First-principles data

Task: estimate the PBEsol on HSE06 geometries result for the Al(Zr)-Al(Zr) associate in m-ZrO2 (charge -1, spin 1/2, about C1 symmetry, nucleus: Zr with 7 O at 2.09 to 2.25 Å, 4.0 Å from the atom with the most spin) (remark: this charge is never the stable one; the isotropic part lacks core polarization).
Answer: ⁹¹Zr anisotropic hyperfine coupling constant b (A∥ = a + 2b) -0.91 MHz

Q: What does r2SCAN on HSE06 geometries give for La on Zr's site next to a vacancy of O in HfZrO4 [Pc] (polar orthorhombic phase, Hf and Zr in alternate (001) planes, charge 0, spin 1/2, on the O site with 1 Hf and 2 Zr at a mean 2.11 Å, about C1 symmetry, nucleus: Zr with 6 O at 2.02 to 2.24 Å, 3.58 Å from the atom with the most spin) (remark: the isotropic part lacks core polarization; in a test radical the isotropic part was over 25% off the all-electron value)?
A: The ⁹¹Zr anisotropic hyperfine coupling constant b (A∥ = a + 2b) is -11.1 MHz.

Q: What does PBEsol on HSE06 geometries give for the Sc(Al)-Zr(Al) associate in wurtzite AlN [P6_3mc] (charge -1, spin 1, about Cs symmetry, nucleus: Zr with 5 N at 2.09 to 2.71 Å, part of the defect and with the most spin) (remark: hardly checked against measurements for such a metal; the orbital term is left out, and may be large; the isotropic part lacks core polarization)?
A: The ⁹¹Zr anisotropic hyperfine coupling constant b (A∥ = a + 2b) is -7.07 MHz.